Cu2CoSeO6 in C2/c was studied in r2SCAN+U, where its average copper spin moment with its induced spin polarisation included equals 1 Bohr magnetons and its average cobalt spin moment with its induced spin polarisation included equals 3 Bohr magnetons. Na2CuMnBr6 in P1 was studied in r2SCAN+U+rVV10, where its average atomic basin volume of sodium from Bader analysis equals 9.5 Å^3, its average atomic basin volume of copper from Bader analysis equals 12.4 Å^3, its average atomic basin volume of manganese from Bader analysis equals 12.3 Å^3 and its average atomic basin volume of bromine from Bader analysis equals 37.4 Å^3.